Crystal  Case  Theory  Remark  Energy above the polar orthorhombic phase (Pca2_1) [meV per formula unit]
monoclinic Hf$_{0.75}$Zr$_{0.25}$O$_2$ (P21/c) with uncompensated O vacancies on 1.56% of O sites  zero stress, one Hf$_{24}$Zr$_8$O$_{63}$ special quasirandom structure (SQS)  HSE06 on r²SCAN+rVV10 geometries  not checked against measurements  -61.1